Calculated properties

Calculations on Ti4NbCo3 (space group Pmmm) with r²SCAN yield a shear modulus of 67.8 GPa, an E of 176 GPa, a Poisson ratio of 0.29, a calculated density of 6.72 g/cm3, a B of 142 GPa and a universal anisotropy factor AU of 0.03.

With r²SCAN, we obtain for BaMgZnS3 (space group Cmcm) a shear modulus of 27.9 GPa, an E of 70.8 GPa, a Poisson ratio of 0.27, a calculated density of 4.02 g/cm3, a B of 51.0 GPa and a universal anisotropy factor AU of 0.90.